Calculated properties

Within transition-state theory on r2SCAN+rVV10, the ligand transfer F* + AlH(CH3)2 → H* + AlF(CH3)2, which hands H to a top Al atom (originally bonded to 6 F) on six-coordinate site of α-AlF₃(011̄2) (1.92 nm² supercell) (remark: this method missed its lab check on barriers; a higher saddle may lie on the way; a lower path may exist; the products lie above the transition state) is found to have a log10 of the rate constant for crossing the barrier from the initial state, in s⁻¹, at 150 °C of 0.7, a log10 of the rate constant for crossing the barrier from the initial state, in s⁻¹, at 250 °C of 3.1 and a log10 of the rate constant for crossing the barrier from the initial state, in s⁻¹, at 350 °C of 4.8.

Within transition-state theory on rev-vdW-DF2//r2SCAN+rVV10, the reaction H2S → SH* + H* (dissociative adsorption) on InAs(110) surface without adsorbates (1.57 nm² supercell) (remark: r2SCAN+rVV10 missed its lab check on barriers) is found to have a common logarithm of the rate constant in s⁻¹ for the adsorbed reactant to cross the barrier at 300 °C of 5.8 and a common logarithm of the rate constant in s⁻¹ for the adsorbed reactant to cross the barrier at 400 °C of 6.8.

Within transition-state theory on HSE06-D3(BJ)//r2SCAN+rVV10 with a CCSD(T) cluster correction, the reaction N-H* + AlCl3 → N-AlCl2* + HCl (first ligand exchange) on Si(100)-2×1 surface with one NH₂ and one H per dimer and all NH₂ groups aligned on one side of the row (cell area 1.18 nm²) (remark: r2SCAN+rVV10 missed its lab check on barriers; the products lie above the transition state; the saddle may be that of another motion) is found to have a lg(k/s⁻¹) for passage over the barrier from the adsorbed state at 100 °C of 2.8, a lg(k/s⁻¹) for passage over the barrier from the adsorbed state at 200 °C of 5.1, a lg(k/s⁻¹) for passage over the barrier from the adsorbed state at 300 °C of 6.6 and a lg(k/s⁻¹) for passage over the barrier from the adsorbed state at 400 °C of 7.7.

Within transition-state theory on HSE06-D3(BJ)//r2SCAN+rVV10, the reaction SnH4(g) → SnH3* + H* (dissociative adsorption) at the two atoms of one dimer (bare Ge and bare Ge) on unpassivated, adsorbate-free Ge(001) surface, 2×1 (2.56 nm² supercell) (remark: r2SCAN+rVV10 missed its lab check on barriers; a barrierless path may exist) is found to have a common logarithm of the rate constant in s⁻¹ for the adsorbed reactant to cross the barrier at 300 °C of 10.3, a common logarithm of the rate constant in s⁻¹ for the adsorbed reactant to cross the barrier at 400 °C of 10.6 and a common logarithm of the rate constant in s⁻¹ for the adsorbed reactant to cross the barrier at 500 °C of 10.8.

Within transition-state theory on rev-vdW-DF2//r2SCAN+rVV10, the reaction Si2H6(g) → SiH3* + SiH3* (dissociative adsorption; SiH3 goes to the N atom and SiH3 to the Al atom) at two bonded surface atoms (bare Al and bare N) on bare AlN(112̄0) (cell area 1.07 nm²) (remark: r2SCAN+rVV10 missed its lab check on barriers; a higher saddle may lie on the way) is found to have a lg(k/s⁻¹) for passage over the barrier from the adsorbed state at 1100 °C of 12.3 and a lg(k/s⁻¹) for passage over the barrier from the adsorbed state at 1350 °C of 12.6.

Within transition-state theory on ωB97M-V//r2SCAN+rVV10, the reaction O-SnBr3* + H2O → O-SnBr2(OH)* + HBr (co-reactant's ligand exchange; following O-H* + SnBr4 → O-SnBr3* + HBr; the grafted Sn is bonded to one O and one OH of the surface) on hydroxylated bixbyite In₂O₃(111) with 3.4×10¹⁴ cm⁻² bridging OH groups (1.78 nm² supercell) (remark: r2SCAN+rVV10 missed its lab check on barriers; a higher saddle may lie on the way; a lower path may exist; the barrier may be largely the molecule's release from another site; the products lie above the transition state) is found to have a common logarithm of the rate constant in s⁻¹ for the adsorbed reactant to cross the barrier at 400 °C of 3.5.

The reaction H* + H* → H2(g) (recombinative desorption) at two bonded surface atoms (In-H and P-H) on otherwise clean InP(111)A (2×2) (1.80 nm² supercell) was studied in transition-state theory on r2SCAN+rVV10 (remark: this method missed its lab check on barriers; a higher saddle may lie on the way), where its log10 k (k in s⁻¹) at 400 °C equals 2.0, its log10 k (k in s⁻¹) at 550 °C equals 4.1 and its log10 k (k in s⁻¹) at 700 °C equals 5.5.

The reaction O-Mn(EtCp)* + H2O + H2O → O-Mn(OH)* + EtCpH + H2O (co-reactant's ligand exchange; following O-H* + Mn(EtCp)2 → O-Mn(EtCp)* + EtCpH; the grafted Mn is bonded to one O and one OH of the surface) on low-cristobalite SiO₂(101) with 4.9 single silanol groups per square nanometre (1.63 nm² supercell) was studied in transition-state theory on rev-vdW-DF2//r2SCAN+rVV10 (remark: r2SCAN+rVV10 missed its lab check on barriers; the products lie above the transition state), where its common logarithm of the rate constant in s⁻¹ for the adsorbed reactant to cross the barrier at 100 °C equals 1.3, its common logarithm of the rate constant in s⁻¹ for the adsorbed reactant to cross the barrier at 200 °C equals 3.6, its common logarithm of the rate constant in s⁻¹ for the adsorbed reactant to cross the barrier at 300 °C equals 5.1 and its common logarithm of the rate constant in s⁻¹ for the adsorbed reactant to cross the barrier at 400 °C equals 6.1.

Within transition-state theory on RPBE//r2SCAN+rVV10, the reaction SiH2(NEt2)2 → SiH2(NEt2)* + NEt2* (dissociative adsorption) on clean (101̄0) facet of wurtzite-phase ZnO (1.34 nm² supercell) (remark: r2SCAN+rVV10 missed its lab check on barriers; a higher saddle may lie on the way; crowded by its periodic images; the saddle may be that of another motion) is found to have a common logarithm of the rate constant in s⁻¹ for the adsorbed reactant to cross the barrier at 100 °C of 10.9, a common logarithm of the rate constant in s⁻¹ for the adsorbed reactant to cross the barrier at 200 °C of 11.4, a common logarithm of the rate constant in s⁻¹ for the adsorbed reactant to cross the barrier at 300 °C of 11.7 and a common logarithm of the rate constant in s⁻¹ for the adsorbed reactant to cross the barrier at 400 °C of 11.9.

Within transition-state theory on ωB97M-V//r2SCAN+rVV10, the reaction O-H* + Si2Cl6 → O-Si(SiCl3)Cl2* + HCl (first ligand exchange; SiCl3 = trichlorosilyl) on amorphous InGaZnO4 with 6.9 OH per nm² (1.16 nm² cell) (remark: r2SCAN+rVV10 missed its lab check on barriers; a barrierless path may exist; a higher saddle may lie on the way; a lower path may exist; a more strongly bound state lies off this path; one patch of a glass that a learned potential made) is found to have a common logarithm of the rate constant in s⁻¹ for the adsorbed reactant to cross the barrier at 100 °C of 2.7, a common logarithm of the rate constant in s⁻¹ for the adsorbed reactant to cross the barrier at 200 °C of 4.9, a common logarithm of the rate constant in s⁻¹ for the adsorbed reactant to cross the barrier at 300 °C of 6.3 and a common logarithm of the rate constant in s⁻¹ for the adsorbed reactant to cross the barrier at 400 °C of 7.3.

Within transition-state theory on rev-vdW-DF2//r2SCAN+rVV10, the reaction N-SiH2(NEt2)* + NH2 → N-SiH(NH2)(NEt2)* + H (ligand's substitution by a radical; following N-H* + SiH2(NEt2)2 → N-SiH2(NEt2)* + HNEt2; the grafted Si is bonded to one NH of the surface) on β-Si₃N₄(0001) substrate with reactive-site densities of 6.0 NH₂/nm² and 6.0 NH/nm² (1.50 nm² supercell) (remark: not checked against measurements; a barrierless path may exist; a higher saddle may lie on the way; a lower path may exist; an electron probably moves on adsorption; the surface has already gained unpaired spins) is found to have a common logarithm of the rate constant in s⁻¹ for the adsorbed reactant to cross the barrier at 100 °C of 6.9, a common logarithm of the rate constant in s⁻¹ for the adsorbed reactant to cross the barrier at 200 °C of 8.2, a common logarithm of the rate constant in s⁻¹ for the adsorbed reactant to cross the barrier at 300 °C of 9.1 and a common logarithm of the rate constant in s⁻¹ for the adsorbed reactant to cross the barrier at 400 °C of 9.7.

Within transition-state theory on rev-vdW-DF2//r2SCAN+rVV10, the reaction AsH2C(CH3)3(g) + CH3* → AsHC(CH3)3* + CH4(g) (exchange with a surface group; the molecule's H atom bonds to the surface group's C atom, and the rest of the molecule stays on the surface) at a surface Ga atom on otherwise clean GaAs(111)A-2×2 (a neighbouring As bears H, 1.66 nm² cell) (remark: not checked against measurements) is found to have a common logarithm of the rate constant in s⁻¹ for the adsorbed reactant to cross the barrier at 400 °C of 4.9, a common logarithm of the rate constant in s⁻¹ for the adsorbed reactant to cross the barrier at 550 °C of 6.2 and a common logarithm of the rate constant in s⁻¹ for the adsorbed reactant to cross the barrier at 700 °C of 7.2.

Within transition-state theory on HSE06-D3(BJ)//r2SCAN+rVV10, the reaction O-ZnMe* + H2O → O-Zn(OH)* + CH4 (co-reactant's ligand exchange; following O-H* + ZnMe2 → O-ZnMe* + CH4; the grafted Zn is bonded to one O and two OH of the surface) on β-phase Ga₂O₃(010) surface after hydroxylation, with areal densities of 5.8 nm⁻² for terminal OH and 5.8 nm⁻² for bridging OH (1.37 nm² supercell) (remark: r2SCAN+rVV10 missed its lab check on barriers) is found to have a common logarithm of the rate constant in s⁻¹ for the adsorbed reactant to cross the barrier at 300 °C of 3.2 and a common logarithm of the rate constant in s⁻¹ for the adsorbed reactant to cross the barrier at 400 °C of 4.6.

Within transition-state theory on r2SCAN+rVV10, the reaction O-InMe(dmp)* + H2O → O-In(OH)(dmp)* + CH4 (co-reactant's ligand exchange; following O-H* + InMe2(dmp) → O-InMe(dmp)* + CH4; the grafted In is bonded to two OH of the surface; dmp = 3-dimethylaminopropyl) on hydroxylated rutile SnO₂(110) with 4.7 terminal OH and 4.7 bridging OH per nm² (1.29 nm² supercell) (remark: this method missed its lab check on barriers; a higher saddle may lie on the way; a lower path may exist; sensitive to the slab's thickness) is found to have a common logarithm of the rate constant in s⁻¹ for the adsorbed reactant to cross the barrier at 300 °C of 0.7 and a common logarithm of the rate constant in s⁻¹ for the adsorbed reactant to cross the barrier at 400 °C of 2.5.

Within transition-state theory on HSE06-D3(BJ)//r2SCAN+rVV10, the ligand transfer O* + Hacnac → O-H* + acnac* (acnac = 4-iminopent-2-en-2-olate), which hands acnac to a top Mg atom (originally bonded to 5 O) on bare MgO(100) (1.41 nm² cell) (remark: not checked against measurements; the ligand ends on another atom) is found to have a lg(k/s⁻¹) at 150 °C, reactant already adsorbed of 10.0, a lg(k/s⁻¹) at 250 °C, reactant already adsorbed of 10.6 and a lg(k/s⁻¹) at 350 °C, reactant already adsorbed of 10.9.

Within transition-state theory on HSE06-D3(BJ)//r2SCAN+rVV10, the etch step (*Ge)(*Si)(*SiH)GeF + HF(g) + H2O(g) → (*Ge)(*SiH)GeF2 + *SiH + H2O(g) (HF breaking the Ge-Si back bond, with H2O as the proton's relay) on H-terminated Si₀.₅Ge₀.₅(100)-(2×1) with one H per dimer atom (initial d(Ge–F) = 1.77 Å, d(Ge–Si) = 2.40 and 2.47 Å, d(Ge–Ge) = 2.44 Å at the reacting Ge, cleaved bond 2.40 Å, cell area 1.22 nm²) (remark: r2SCAN+rVV10 missed its lab check on barriers; one random arrangement of the alloy) is found to have a log10 of the rate constant in s⁻¹ for passage from the adsorbed state through the TS at 25 °C of -19.6, a log10 of the rate constant in s⁻¹ for passage from the adsorbed state through the TS at 250 °C of -6.3 and a log10 of the rate constant in s⁻¹ for passage from the adsorbed state through the TS at 600 °C of 0.8.